Q: What does r²SCAN give for the (201) surface of Mo5IrB4 (P4/m)?
A: The surface energy γ is 2.63 J/m2.

Q: What does r2SCAN0 give for AsBa₂KO₁₂Rb₂W₂ (P-1)?
A: The εs is 6.7.

Task: estimate the r2SCAN+U result for CsNiO2 (P6/mmm).
Answer: mass density 4.69 g/cm3 and energy relative to competing phases 106 meV per atom

Task: estimate the r²SCAN result for a (21-30) slab of Al₁₂Er₃Ru₄ (P6₃/mmc).
Answer: surface energy γ 1.75 J/m2

Task: estimate the HSE06 result for BeGeLa₂O₆ (C2).
Answer: calculated direct band gap 5.79 eV

Task: estimate the r²SCAN result for Be₂GeN₄Si (Pc).
Answer: net magnetization 0.00 μB/atom

Task: estimate the r2SCAN+rVV10 result for α-CdP₂.
Answer: formation energy per atom -0.18 eV per atom

Task: estimate the r2SCAN+U result for Nb₃O₆Ti (P6₃22).
Answer: average volume per atom 11.6 Å^3/atom

Q: What does r2SCAN+rVV10 give for Cs₂Te₃ (Cmc2₁)?
A: The average volume per atom is 44.6 Å^3/atom.

Task: estimate the HSE06 result for Bi₂O₃ (I-43d).
Answer: electron complexity factor (HSE06) 2.9, me* (HSE06, lightest direction) 4.33 m_0, HSE06 electron effective mass along the heaviest direction 4.33 m_0, smallest HSE06 direct gap between the first and second conduction bands near the band edge 0.01 eV, assured Fermi surface complexity factor for electrons from HSE06 2.9 and assured HSE06 electron DOS effective mass 8.87 m_0

Q: What does PBEsol give for Sc5Cu12Al12 (I-43m)?
A: The compression modulus is 111 GPa.

Q: What does r²SCAN give for Be₂GeS₄ (I-42m)?
A: The net magnetization is 0.00 μB/atom.

Q: What does r²SCAN give for the (11-24) surface of TaBeB (P63/mmc)?
A: The surface energy γ is 3.69 J/m2.

Q: What does r2SCAN, with independent particles give for Hf2TaPt6 (Cmcm)?
A: The extinction coefficient κ of the film at a wavelength of 365 nm is 2.61 and the Re(ñ) of the film at 365 nm is 4.17.

Q: What does r²SCAN give for the (001) surface of Fe2Ni3Cu (Cmmm)?
A: The surface energy γ is 2.32 J/m2.

Task: estimate the isotropic Eliashberg theory in r2SCAN result for Bi₂Pb₃Pd (P4/mmm).
Answer: Tc (isotropic Migdal–Eliashberg) 5.9 K

Task: estimate the r2SCAN+U result for Mg₃MnO₄ (Cmmm).
Answer: net magnetization 0.00 μB/atom

Q: What does r²SCAN give for a (110) slab of NbRe₂Ta₂ (I4/mmm)?
A: The work function φ is 4.65 eV.

Task: estimate the r2SCAN+rVV10 result for Cd₃Ge₂Se₂Te₄Zn (R3m).
Answer: mass density 5.81 g/cm3 and E_coh per atom 2.83 eV per atom

Q: What does r2SCAN+rVV10 give for GePbSn₂Te₄ (Pm)?
A: The net magnetization is 0.00 μB/atom.

Task: estimate the Boltzmann equation in PET-MAD, on a structure that the potential relaxed and DFT didn't result for NiO₂Pd (Pmmm) (temperature: 300) (remark: without scattering by electrons).
Answer: κ_lat along the b axis at 300 K from the phonon Boltzmann equation with a machine-learned potential 99.10 W m⁻¹ K⁻¹ and κph ∥ c (300 K, BTE, ML potential) 98.96 W m⁻¹ K⁻¹

Task: estimate the r2SCANh result for Ag6Sn9GeP12 (I-4).
Answer: calculated direct band gap 0.99 eV, mass density 5.62 g/cm3 and energy relative to competing phases 20 meV per atom

Task: estimate the r²SCAN result for Li5Lu3HfPt12Be51 (Pmm2).
Answer: formation energy per atom -0.48 eV per atom

Task: estimate the r²SCAN result for Cs₄Se₄V (I4₁/acd).
Answer: compression modulus 17 GPa